Calculated properties

Formula & Space group & System & Theory & Result \\
\hline
tetragonal Au1 Fe2 V2 & No. 127 & 197Au Mössbauer spectrum & r2SCAN & ΔE$_Q$(Au) 1.78 mm/s; EFG tensor eigenvalue V$_{zz}$ for Au 16.8 ×10²¹ V/m²; EFG asymmetry parameter η at the Au site 0.00 \\
tetragonal Ga2 Ir1 Pt1 & No. 123 & 193Ir Mössbauer spectrum & r2SCAN & ΔE$_Q$(Ir) 1.79 mm/s; EFG tensor eigenvalue V$_{zz}$ for Ir 11.6 ×10²¹ V/m²; EFG asymmetry parameter η at the Ir site 0.00 \\
monoclinic Ca1 F6 Ir1 & No. 12 & 193Ir Mössbauer spectrum & r2SCAN+rVV10 & ΔE$_Q$(Ir) -6.31 mm/s; EFG tensor eigenvalue V$_{zz}$ for Ir -40.3 ×10²¹ V/m²; EFG asymmetry parameter η at the Ir site 0.30 \\
tetragonal Au1 Pd6 Ta1 & No. 123 & 197Au Mössbauer spectrum & r2SCAN & ΔE$_Q$(Au) 0.44 mm/s; EFG tensor eigenvalue V$_{zz}$ for Au 4.19 ×10²¹ V/m²; EFG asymmetry parameter η at the Au site 0.00 \\
tetragonal Au4 Ho1 & No. 87 & 197Au Mössbauer spectrum & r2SCAN & ΔE$_Q$(Au) -0.92 mm/s; EFG tensor eigenvalue V$_{zz}$ for Au -8.23 ×10²¹ V/m²; EFG asymmetry parameter η at the Au site 0.61 \\
monoclinic Au2 Pd2 Sc3 & No. 12 & 197Au Mössbauer spectrum & r2SCAN & ΔE$_Q$(Au) -1.11 mm/s; EFG tensor eigenvalue V$_{zz}$ for Au -9.67 ×10²¹ V/m²; EFG asymmetry parameter η at the Au site 0.70 \\
cubic Al2 Fe1 Ir1 & No. 225 & 193Ir Mössbauer spectrum & r2SCAN & ΔE$_Q$(Ir) -0.23 mm/s; EFG tensor eigenvalue V$_{zz}$ for Ir -1.46 ×10²¹ V/m²; EFG asymmetry parameter η at the Ir site 0.00 \\
hexagonal Ir2 Ni1 Sc3 Sn3 & No. 189 & 193Ir Mössbauer spectrum & r2SCAN & ΔE$_Q$(Ir) 5.31 mm/s; EFG tensor eigenvalue V$_{zz}$ for Ir 34.5 ×10²¹ V/m²; EFG asymmetry parameter η at the Ir site 0.00 \\
orthorhombic Au1 K2 Nb1 Se4 & No. 70 & 197Au Mössbauer spectrum & r2SCAN+rVV10 & ΔE$_Q$(Au) -1.41 mm/s; EFG tensor eigenvalue V$_{zz}$ for Au -13.3 ×10²¹ V/m²; EFG asymmetry parameter η at the Au site 0.12 \\
Sr2AuPaS5 & Cmc21 & 197Au Mössbauer spectrum & r2SCAN+rVV10 & ΔE$_Q$(Au) 4.01 mm/s; EFG tensor eigenvalue V$_{zz}$ for Au 35.8 ×10²¹ V/m²; EFG asymmetry parameter η at the Au site 0.59 \\
orthorhombic As1 Au1 Ba4 O1 & No. 63 & 197Au Mössbauer spectrum & r2SCAN+rVV10 & ΔE$_Q$(Au) 3.82 mm/s; EFG tensor eigenvalue V$_{zz}$ for Au 35.9 ×10²¹ V/m²; EFG asymmetry parameter η at the Au site 0.13 \\
tetragonal Au4 Ga1 Ge1 & No. 123 & 197Au Mössbauer spectrum & r2SCAN & ΔE$_Q$(Au) -0.19 mm/s; EFG tensor eigenvalue V$_{zz}$ for Au -1.67 ×10²¹ V/m²; EFG asymmetry parameter η at the Au site 0.69 \\
orthorhombic Co1 Ir1 Ru1 Ta1 & No. 47 & 193Ir Mössbauer spectrum & r2SCAN & ΔE$_Q$(Ir) 1.72 mm/s; EFG tensor eigenvalue V$_{zz}$ for Ir 10.9 ×10²¹ V/m²; EFG asymmetry parameter η at the Ir site 0.40 \\
hexagonal Au1 Cu6 Sn1 & No. 187 & 197Au Mössbauer spectrum & r2SCAN & ΔE$_Q$(Au) -0.01 mm/s; EFG tensor eigenvalue V$_{zz}$ for Au -0.12 ×10²¹ V/m²; EFG asymmetry parameter η at the Au site 0.37 \\
tetragonal Au1 Ba1 Ga2 Ge1 & No. 107 & 197Au Mössbauer spectrum & r2SCAN & ΔE$_Q$(Au) -0.58 mm/s; EFG tensor eigenvalue V$_{zz}$ for Au -5.48 ×10²¹ V/m²; EFG asymmetry parameter η at the Au site 0.00 \\
tetragonal Au1 Ir1 Nb1 Zn1 & No. 99 & 197Au Mössbauer spectrum & r2SCAN & ΔE$_Q$(Au) -0.77 mm/s; EFG tensor eigenvalue V$_{zz}$ for Au -7.23 ×10²¹ V/m²; EFG asymmetry parameter η at the Au site 0.00 \\